Calculated properties

hybrid DFT (HSE06) run on interstitial H in a-InGaZnO₄ at a reduced density of 5.53 g/cm³, structure 3, 168 atoms per cell, EF = EC, μ = ½E(H₂) (remark: a learned potential made the glass; not checked against measurements) finished: min. E_f over sites (charge state +1) = -0.93 eV, lowest formation energy over sites at charge -1, considering only hydride configurations at -1 = 0.55 eV